Computed values

Q: What does r²SCAN with HSE06 band edges + a polaron self-interaction correction give for Ce on Ge's site in rutile GeO2 (P42/mnm) (remark: not checked against measurements)?
A: The 0–0 transition energy for electron capture starting from charge state +1 is 3.48 eV, the lattice relaxation energy for electron capture by the +1 charge state is 1.15 eV, the average phonon energy for electron capture in charge state +1 is 68 meV, the Huang–Rhys factor (lower bound) for electron capture in the +1 charge state is 17.0, the classical CC-diagram barrier to nonradiative electron trapping by a defect of charge +1 is 1.18 eV and the emission FWHM at 300 K for electron capture in charge state +1 is 0.71 eV.

Q: What does r²SCAN+rVV10 with HSE06 band edges give for an Al-for-Mo substitution (Al_{Mo}) in molybdenite (moly disulfide) (No. 194) (remark: the carriers may be the host's own; this method missed its lab check on levels)?
A: The 0–0 transition energy for electron capture starting from charge state 0 is 1.05 eV, the lattice relaxation energy for electron capture by the 0 charge state is 0.04 eV and the emission FWHM at 300 K for electron capture in charge state 0 is 0.10 eV.

Task: estimate the hybrid DFT (HSE06) result for a La-for-W substitution (La_{W}) in 2H-tungsten(IV) selenide (remark: the carriers may be the host's own; not converged with the cell's size; not checked against measurements).
Answer: 0–0 transition energy for electron capture starting from charge state 0 1.10 eV

Task: estimate the DD-RSH-CAM result for a Bi-for-In substitution (Bi_{In}) in InP (indium monophosphide).
Answer: zero-phonon line (ZPL) for hole capture at q = 0 0.87 eV, structural relaxation energy after a defect of charge 0 captures a hole 0.19 eV, mean phonon energy of the q → q + 1 hole-capture transition with q = 0 27 meV, lower bound on the HR factor for hole capture at charge 0 7.0, crossing-point barrier for nonradiative multiphonon hole capture by the center in charge state 0 0.62 eV and emission peak energy for radiative hole capture in charge state 0 0.68 eV

Task: estimate the DD-RSH-CAM result for Cu on B's site in h-BN (remark: this method missed its lab check on levels).
Answer: 0–0 transition energy for electron capture starting from charge state 0 3.79 eV, lattice relaxation energy for electron capture by the 0 charge state 0.45 eV, average phonon energy for electron capture in charge state 0 146 meV, classical CC-diagram barrier to nonradiative electron trapping by a defect of charge 0 6.21 eV, luminescence band maximum for radiative capture of an electron by the defect with charge 0 3.34 eV and emission FWHM at 300 K for electron capture in charge state 0 0.61 eV

Task: estimate the hybrid DFT (HSE06) result for a Ga-for-Si substitution (Ga_{Si}) in sinoite (disilicon dinitride oxide) (remark: a lower state may be missing; not checked against measurements).
Answer: 0–0 transition energy for electron capture starting from charge state 0 5.82 eV, lattice relaxation energy for electron capture by the 0 charge state 1.09 eV, average phonon energy for electron capture in charge state 0 92 meV, Huang–Rhys factor (lower bound) for electron capture in the 0 charge state 11.9, classical CC-diagram barrier to nonradiative electron trapping by a defect of charge 0 5.14 eV and luminescence band maximum for radiative capture of an electron by the defect with charge 0 4.73 eV

Q: What does r²SCAN+rVV10 with HSE06 band edges give for a Cl-for-Se substitution (Cl_{Se}) in cristobalite-like germanium(IV) selenide (No. 122) (remark: a charge may not be stable; this method missed its lab check on levels)?
A: The zero-phonon line (ZPL) for hole capture at q = 0 is 1.26 eV, the structural relaxation energy after a defect of charge 0 captures a hole is 0.75 eV, the mean phonon energy of the q → q + 1 hole-capture transition with q = 0 is 16 meV, the lower bound on the HR factor for hole capture at charge 0 is 47.3, the crossing-point barrier for nonradiative multiphonon hole capture by the center in charge state 0 is 0.08 eV and the 300 K emission peak width (FWHM) for capture of a VBM hole by the 0 charge state is 0.47 eV.

Q: What does r²SCAN+rVV10 with HSE06 band edges give for a Ti-for-Ge substitution (Ti_{Ge}) in orthorhombic germanium(II) selenide (remark: this method missed its lab check on levels)?
A: The 0–0 transition energy for electron capture starting from charge state +1 is 0.73 eV.

Task: estimate the DD-RSH-CAM result for Fe on Ga's site in ZnInGaO4 (R3m) (remark: this method missed its lab check on levels).
Answer: 0–0 transition energy for electron capture starting from charge state +1 3.23 eV, lattice relaxation energy for electron capture by the +1 charge state 1.68 eV, average phonon energy for electron capture in charge state +1 41 meV, Huang–Rhys factor (lower bound) for electron capture in the +1 charge state 41.2, classical CC-diagram barrier to nonradiative electron trapping by a defect of charge +1 0.36 eV and luminescence band maximum for radiative capture of an electron by the defect with charge +1 1.55 eV

Q: What does hybrid DFT (HSE06) give for interstitial Ru in zinc-blende CdS (F-43m) (remark: a lower state may be missing; this method missed its lab check on levels)?
A: The 0–0 transition energy for electron capture starting from charge state +2 is 1.14 eV, the lattice relaxation energy for electron capture by the +2 charge state is 0.41 eV, the average phonon energy for electron capture in charge state +2 is 29 meV, the Huang–Rhys factor (lower bound) for electron capture in the +2 charge state is 14.0, the classical CC-diagram barrier to nonradiative electron trapping by a defect of charge +2 is 0.33 eV and the luminescence band maximum for radiative capture of an electron by the defect with charge +2 is 0.73 eV.

Task: estimate the hybrid DFT (HSE06) result for Cu on Be's site in wurtzite BeO (P63mc) (remark: this method missed its lab check on levels).
Answer: 0–0 transition energy for electron capture starting from charge state 0 5.40 eV, lattice relaxation energy for electron capture by the 0 charge state 1.05 eV, average phonon energy for electron capture in charge state 0 110 meV, Huang–Rhys factor (lower bound) for electron capture in the 0 charge state 9.6, classical CC-diagram barrier to nonradiative electron trapping by a defect of charge 0 4.51 eV and luminescence band maximum for radiative capture of an electron by the defect with charge 0 4.35 eV

Task: estimate the r²SCAN with HSE06 band edges result for an interstitial As atom (As_{i}) in rhombohedral barium metatitanate (No. 160) (remark: a lower state may be missing; an unsure finite-size correction).
Answer: 0–0 transition energy for electron capture starting from charge state +5 2.56 eV, lattice relaxation energy for electron capture by the +5 charge state 1.24 eV, average phonon energy for electron capture in charge state +5 58 meV, Huang–Rhys factor (lower bound) for electron capture in the +5 charge state 21.5, classical CC-diagram barrier to nonradiative electron trapping by a defect of charge +5 0.35 eV and emission FWHM at 300 K for electron capture in charge state +5 0.70 eV

Q: What does r²SCAN+rVV10 with HSE06 band edges give for a P-for-W substitution (P_{W}) in tungstenite (tungsten(IV) sulfide) (No. 194) (remark: this method missed its lab check on levels)?
A: The 0–0 transition energy for electron capture starting from charge state 0 is 1.18 eV, the lattice relaxation energy for electron capture by the 0 charge state is 0.02 eV and the emission FWHM at 300 K for electron capture in charge state 0 is 0.08 eV.

Q: What does hybrid DFT (HSE06) give for Er on Si's site in diamond cubic Si (Fd-3m) (remark: not converged with the cell's size; a charge may not be stable; not checked against measurements)?
A: The 0–0 transition energy for electron capture starting from charge state 0 is 0.59 eV, the lattice relaxation energy for electron capture by the 0 charge state is 0.26 eV, the average phonon energy for electron capture in charge state 0 is 25 meV, the Huang–Rhys factor (lower bound) for electron capture in the 0 charge state is 10.7, the classical CC-diagram barrier to nonradiative electron trapping by a defect of charge 0 is 0.10 eV and the luminescence band maximum for radiative capture of an electron by the defect with charge 0 is 0.32 eV.

Task: estimate the r²SCAN with HSE06 band edges result for a Pt-for-Ge substitution (Pt_{Ge}) in zinc-blende Ge0.5Si0.5 (No. 216).
Answer: zero-phonon line (ZPL) for hole capture at q = -1 0.70 eV

Q: What does r²SCAN with HSE06 band edges give for a C-for-F substitution (C_{F}) in rutile magnesium difluoride (No. 136)?
A: The 0–0 transition energy for electron capture starting from charge state +1 is 5.25 eV, the lattice relaxation energy for electron capture by the +1 charge state is 5.33 eV, the average phonon energy for electron capture in charge state +1 is 28 meV, the Huang–Rhys factor (lower bound) for electron capture in the +1 charge state is 190.9 and the classical CC-diagram barrier to nonradiative electron trapping by a defect of charge +1 is 0.00 eV.

Q: What does DD-RSH-CAM give for an interstitial Au atom (Au_{i}) in beta-trisilicon tetranitride (remark: a lower state may be missing; a charge may not be stable; this method missed its lab check on levels)?
A: The zero-phonon line (ZPL) for hole capture at q = 0 is 4.15 eV, the structural relaxation energy after a defect of charge 0 captures a hole is 0.85 eV, the mean phonon energy of the q → q + 1 hole-capture transition with q = 0 is 75 meV, the lower bound on the HR factor for hole capture at charge 0 is 11.3, the crossing-point barrier for nonradiative multiphonon hole capture by the center in charge state 0 is 3.21 eV and the emission peak energy for radiative hole capture in charge state 0 is 3.30 eV.

Q: What does DD-RSH-CAM give for a Si-for-Sn substitution (Si_{Sn}) in cassiterite (tin(IV) oxide)?
A: The 0–0 transition energy for electron capture starting from charge state +1 is 2.34 eV, the lattice relaxation energy for electron capture by the +1 charge state is 1.42 eV, the average phonon energy for electron capture in charge state +1 is 57 meV, the Huang–Rhys factor (lower bound) for electron capture in the +1 charge state is 24.8, the classical CC-diagram barrier to nonradiative electron trapping by a defect of charge +1 is 0.15 eV and the luminescence band maximum for radiative capture of an electron by the defect with charge +1 is 0.92 eV.

Task: estimate the hybrid DFT (HSE06) result for a Co-for-In substitution (Co_{In}) in ordered In0.125Al0.875N (No. 8) (chemically ordered alloy) (remark: this method missed its lab check on levels).
Answer: 0–0 transition energy for electron capture starting from charge state 0 2.47 eV, lattice relaxation energy for electron capture by the 0 charge state 0.63 eV, average phonon energy for electron capture in charge state 0 89 meV, Huang–Rhys factor (lower bound) for electron capture in the 0 charge state 7.0, classical CC-diagram barrier to nonradiative electron trapping by a defect of charge 0 1.35 eV and luminescence band maximum for radiative capture of an electron by the defect with charge 0 1.84 eV

Q: What does r²SCAN with HSE06 band edges give for an As-for-O substitution (As_{O}) in ordered Hf0.5Zr0.5O2 (No. 65) (occupying the 4g lattice site, which has 1 hafnium and 2 zirconium nearest neighbours at 2.10 Å on average) (remark: this method missed its lab check on levels)?
A: The zero-phonon line (ZPL) for hole capture at q = -1 is 2.81 eV, the structural relaxation energy after a defect of charge -1 captures a hole is 0.93 eV, the mean phonon energy of the q → q + 1 hole-capture transition with q = -1 is 55 meV, the lower bound on the HR factor for hole capture at charge -1 is 16.8, the crossing-point barrier for nonradiative multiphonon hole capture by the center in charge state -1 is 0.95 eV and the 300 K emission peak width (FWHM) for capture of a VBM hole by the -1 charge state is 0.60 eV.

Task: estimate the DD-RSH-CAM result for a Ta-for-Ge substitution (Ta_{Ge}) in alpha-germanium(II) telluride (No. 160) (remark: this method missed its lab check on levels).
Answer: 0–0 transition energy for electron capture starting from charge state +1 0.36 eV, lattice relaxation energy for electron capture by the +1 charge state 0.07 eV, luminescence band maximum for radiative capture of an electron by the defect with charge +1 0.29 eV and emission FWHM at 300 K for electron capture in charge state +1 0.14 eV

Q: What does r²SCAN with HSE06 band edges give for an interstitial Ni atom (Ni_{i}) in rhombohedral lithium metaniobate (No. 161) (remark: a lower state may be missing)?
A: The 0–0 transition energy for electron capture starting from charge state +4 is 3.09 eV, the lattice relaxation energy for electron capture by the +4 charge state is 1.02 eV, the average phonon energy for electron capture in charge state +4 is 67 meV, the Huang–Rhys factor (lower bound) for electron capture in the +4 charge state is 15.2, the classical CC-diagram barrier to nonradiative electron trapping by a defect of charge +4 is 1.04 eV and the emission FWHM at 300 K for electron capture in charge state +4 is 0.67 eV.

Q: What does r²SCAN with HSE06 band edges give for As on Zn's site in zinc-blende ZnSe (F-43m)?
A: The zero-phonon line (ZPL) for hole capture at q = 0 is 1.64 eV, the structural relaxation energy after a defect of charge 0 captures a hole is 0.75 eV, the mean phonon energy of the q → q + 1 hole-capture transition with q = 0 is 12 meV, the lower bound on the HR factor for hole capture at charge 0 is 62.5, the crossing-point barrier for nonradiative multiphonon hole capture by the center in charge state 0 is 0.27 eV and the 300 K emission peak width (FWHM) for capture of a VBM hole by the 0 charge state is 0.47 eV.

Q: What does r²SCAN with HSE06 band edges give for a Ga-for-C substitution (Ga_{C}) in zinc-blende carborundum (remark: this method missed its lab check on levels)?
A: The zero-phonon line (ZPL) for hole capture at q = -1 is 1.80 eV, the structural relaxation energy after a defect of charge -1 captures a hole is 0.33 eV, the mean phonon energy of the q → q + 1 hole-capture transition with q = -1 is 78 meV, the lower bound on the HR factor for hole capture at charge -1 is 4.2, the crossing-point barrier for nonradiative multiphonon hole capture by the center in charge state -1 is 1.63 eV and the 300 K emission peak width (FWHM) for capture of a VBM hole by the -1 charge state is 0.40 eV.